DFT results

| Crystal | Symmetry | Case | Method | Mean distance to the nearest neighbour [Å] | Distance between the film's outermost nuclei [Å] | Shortest distance between two atoms [Å] |
|---|---|---|---|---|---|---|
| Ag4Cu | C2/c | (001) surface, 6.9 Å film | r²SCAN | 2.723 | 4.734 | 2.595 |
| (110) ordered Hf₀.₈Zr₀.₂C surface | I4/mmm | 4.6 Å thick | r²SCAN | 2.202 | 2.245 | 2.189 |
| (001) Y₂Se₃ surface | Fddd | 6.0 Å thick | HSE06 | 2.758 | 3.998 | 2.718 |
| (100) Rh₂Mg₂Si surface | P4/mbm | 12.1 Å thick | r²SCAN | 2.439 | 10.97 | 2.202 |
| LaPd2Ga | R-3m | (11-20) surface, 13.1 Å film | r²SCAN | 2.692 | 10.97 | 2.542 |
| InAl2AsSb2 | Imm2 | (010) surface, 12.9 Å film | HSE06 | 2.556 | 11.49 | 2.435 |
| (112̄0) TlCsTe surface | P3m1 | 12.4 Å thick | HSE06 | 3.317 | 10.63 | 3.007 |
| (101) Y₂Ba₃O₆ surface | I4/mmm | 4.3 Å thick | r²SCAN | 2.266 | 3.641 | 2.084 |
| (001) CrRaS₂ surface | P4/nmm | 9.1 Å thick | r²SCAN | 2.656 | 6.382 | 2.416 |
| (112̄0) ZrSc₂O surface | P6₃/mmc | 6.3 Å thick | r²SCAN | 2.340 | 4.726 | 2.058 |
| (100) Pt₄BaSi₄ surface | I4/m | 4.2 Å thick | r²SCAN | 2.463 | 2.949 | 2.336 |
| (110) Fe₂Si surface | P4/mmm | 7.8 Å thick | PBEsol | 2.357 | 6.083 | 2.341 |
| (110) W₂NbSi₆ surface | I4/mmm | 4.5 Å thick | r²SCAN | 2.554 | 2.565 | 2.514 |
| MgHgBeS3 | P3m1 | (11-20) surface, 3.9 Å film | r²SCAN | 2.202 | 2.387 | 1.983 |
| (112̄0) TlBa₂PCl₂ surface | P6̄m2 | 6.6 Å thick | r²SCAN | 2.992 | 4.523 | 2.849 |
| (101̄0) ZnCu₂AuY₄ surface | R3̄m | 7.1 Å thick | r²SCAN | 2.898 | 5.659 | 2.758 |
| (101̄0) MnAgSe₂ surface | P3̄m1 | 9.8 Å thick | r²SCAN | 2.627 | 8.866 | 2.541 |
| (101̄1) hexagonal ZrO surface | - | 5.2 Å thick | r²SCAN | 2.098 | 4.401 | 2.035 |
| (100) orthorhombic SnCdO₃ surface | - | 11.2 Å thick | HSE06 | 2.058 | 10.50 | 1.968 |
| (100) ZnPtRhTi surface | I4̄m2 | 8.0 Å thick | r²SCAN | 2.600 | 6.529 | 2.516 |
| (110) Bi₃CuO₆ surface | P2/m | 9.5 Å thick | HSE06 | 2.016 | 7.710 | 1.804 |
| (101̄1) Y₃Se₂ surface | R3̄c | 8.5 Å thick | r²SCAN | 2.755 | 7.350 | 2.709 |
| (010) GdSeO₃Cl surface | Pnma | 10.5 Å thick | PBEsol | 1.967 | 9.544 | 1.680 |
| (101̄0) Ga₃MnY₂ surface | P6₃/mmc | 14.3 Å thick | r²SCAN | 2.815 | 13.11 | 2.644 |